First-principles data

| Crystal | Symmetry | Theory | DOS near E_F (about ±0.2 eV) [states/eV per atom] |
|---|---|---|---|
| GeSiSb2Cl2 | Pmm2 | PBE+D3(BJ) | 0.432 |